Calculated properties

Crystal, System, Theory, Remark, Result
one Cl atom replacing one O atom in a-InGaZnO₄, "first shell of the O site before the defect is introduced: Zn at 1.97 Å, In at 2.06, 2.20 and 2.21 Å", DD-PBE0, a learned potential made the glass; not checked against measurements; one site in one model, "reaction energy for filling the oxygen vacancy with ½Cl₂ (charge state 0 → +1, Fermi level at the CBM, negative if favorable) -0.75 eV; reaction energy for filling the oxygen vacancy with ½Cl₂ (charge state +2 → +1, Fermi level at the CBM, negative if favorable) -2.08 eV"
one Cl atom replacing one O atom in a-In₂O₃, "at an O position whose bonds to In were 2.10, 2.18, 2.21 and 2.22 Å long before the defect was created", HISS, a learned potential made the glass; not checked against measurements; one site in one model, "reaction energy for filling the oxygen vacancy with ½Cl₂ (charge state +2 → +1, Fermi level at the CBM, negative if favorable) -1.29 eV"
one F atom replacing one O atom in amorphous In-Ga-Zn oxide (In:Ga:Zn atomic ratio 1:1:2), mean across sites, HSE06 hybrid DFT, a learned potential made the glass; not checked against measurements, "reaction energy for filling the oxygen vacancy with ½F₂ (charge state 0 → +1, Fermi level at the CBM, negative if favorable) -4.03 eV; reaction energy for filling the oxygen vacancy with ½F₂ (charge state +2 → +1, Fermi level at the CBM, negative if favorable) -4.52 eV"
"N-doped amorphous In-Zn-O (one N_O, In:Zn = 1:1)", "O site, original bond lengths Zn–O 1.96 Å, In–O 2.09 Å, In–O 2.14 Å, Zn–O 2.22 Å", HSE06 hybrid DFT, "a learned potential made the glass; not checked against measurements, and a related check on crystals missed; one site in one model", "reaction energy for filling the oxygen vacancy with ½N₂ (charge state 0 → -1, Fermi level at the CBM, negative if favorable) 1.17 eV; reaction energy for filling the oxygen vacancy with ½N₂ (charge state +2 → -1, Fermi level at the CBM, negative if favorable) 1.94 eV"
F on O's site in amorphous Ga-Zn oxide (Ga:Zn = 5:1), "at an O site originally bonded to Ga at 1.90 Å, Ga at 1.92 Å, Zn at 2.01 Å, Zn at 2.12 Å", HISS, a learned potential made the glass; not checked against measurements; one site in one model, "reaction energy for filling the oxygen vacancy with ½F₂ (charge state 0 → +1, Fermi level at the CBM, negative if favorable) -3.61 eV; reaction energy for filling the oxygen vacancy with ½F₂ (charge state +2 → +1, Fermi level at the CBM, negative if favorable) -6.19 eV"
one F atom replacing one O atom in amorphous In-Ga-Zn oxide (In:Ga:Zn atomic ratio 2:1:2), mean across sites, r2SCAN meta-GGA, a learned potential made the glass; not checked against measurements; the sites that gave a value needn't be typical, "reaction energy for filling the oxygen vacancy with ½F₂ (charge state 0 → +1, Fermi level at the CBM, negative if favorable) -4.88 eV"
one Cl atom replacing one O atom in amorphous In-Ga-Zn oxide (In:Ga:Zn atomic ratio 1:3:2), at an O position whose bonds measured 1.84 and 1.85 Å to Ga and 1.99 Å to Zn before the defect was introduced, HISS, a learned potential made the glass; not checked against measurements; one site in one model, "reaction energy for filling the oxygen vacancy with ½Cl₂ (charge state 0 → +1, Fermi level at the CBM, negative if favorable) -0.92 eV; reaction energy for filling the oxygen vacancy with ½Cl₂ (charge state +2 → +1, Fermi level at the CBM, negative if favorable) -2.76 eV"
"Cl-doped amorphous Ga-Zn-O (one Cl_O, Ga:Zn = 1:5)", "at an O position whose bonds to Zn were 1.90, 1.95, 1.99 and 2.06 Å long before the defect was created", HSE06 (relaxed in HSE06), a learned potential made the glass; not checked against measurements; one site in one model, "reaction energy for filling the oxygen vacancy with ½Cl₂ (charge state 0 → +1, Fermi level at the CBM, negative if favorable) -1.87 eV; reaction energy for filling the oxygen vacancy with ½Cl₂ (charge state +2 → +1, Fermi level at the CBM, negative if favorable) -2.51 eV"
one F atom replacing one O atom in amorphous In-Ga-Zn oxide (In:Ga:Zn atomic ratio 3:2:1), "3-fold O site, pre-defect bonds to In of 2.08/2.13/2.27 Å", HISS, a learned potential made the glass; not checked against measurements; one site in one model, "reaction energy for filling the oxygen vacancy with ½F₂ (charge state 0 → +1, Fermi level at the CBM, negative if favorable) -4.30 eV; reaction energy for filling the oxygen vacancy with ½F₂ (charge state +2 → +1, Fermi level at the CBM, negative if favorable) -5.45 eV"
one F atom replacing one O atom in amorphous In-Ga-Zn oxide (In:Ga:Zn atomic ratio 3:1:1), "3-fold O site, pre-defect bonds to In of 2.03/2.06/2.09 Å", HSE06 (relaxed in HSE06), a learned potential made the glass; not checked against measurements; one site in one model, "reaction energy for filling the oxygen vacancy with ½F₂ (charge state 0 → +1, Fermi level at the CBM, negative if favorable) -4.51 eV; reaction energy for filling the oxygen vacancy with ½F₂ (charge state +2 → +1, Fermi level at the CBM, negative if favorable) -4.36 eV"
N on O's site in amorphous In-Ga oxide (In:Ga = 1:1), "at an O site originally bonded to Ga at 1.98 Å, Ga at 2.04 Å, In at 2.16 Å, In at 2.54 Å", r2SCAN meta-GGA, "a learned potential made the glass; not checked against measurements, and a related check on crystals missed; one site in one model", "reaction energy for filling the oxygen vacancy with ½N₂ (charge state 0 → -1, Fermi level at the CBM, negative if favorable) -0.38 eV; reaction energy for filling the oxygen vacancy with ½N₂ (charge state +2 → -1, Fermi level at the CBM, negative if favorable) -0.27 eV"
Cl on O's site in amorphous In-Zn oxide (In:Zn = 5:1), "at an O site originally bonded to In at 2.04 Å, In at 2.07 Å, In at 2.11 Å", DD-PBE0, a learned potential made the glass; not checked against measurements; one site in one model, "reaction energy for filling the oxygen vacancy with ½Cl₂ (charge state 0 → +1, Fermi level at the CBM, negative if favorable) -1.65 eV; reaction energy for filling the oxygen vacancy with ½Cl₂ (charge state +2 → +1, Fermi level at the CBM, negative if favorable) -2.02 eV"